Computed values

| Compound | Symmetry | Theory | Remark | Elastic stiffness c44 [GPa] | Poisson's ratio (Voigt–Reuss–Hill average) | v_L (polycrystal) [km s⁻¹] | Polycrystalline transverse sound velocity [km s⁻¹] | Θ_D (elastic) [K] |
|---|---|---|---|---|---|---|---|---|
| tetragonal CoCu2Al2 | I4/mmm | EAM (force field) | - | 55.97 | 0.342 | 4.882 | 2.390 | 333.8 |
| tetragonal CrPt4Zn | P4/mmm | PET-OMat-S (machine-learned potential) | not the ground state | 88.30 | 0.324 | 4.224 | 2.157 | 294.5 |